Computed values

crystal & symmetry & functional & result \\
\hline
CNRuTi & P3̄m1, No. 164 & PET-MAD-S 1.6 (machine-learned potential) & frequency of the lowest Γ-point optical mode (negative values denote imaginary frequencies) -165.0 cm⁻¹ \\
sodium dititanate & C2/m, No. 12 & PBE0 & theoretical band gap 5.64 eV \\